## hexagonal BeZrSi(10-11) surface (#194)
DFT-r2SCAN results
specific surface energy: 2.34 J m-2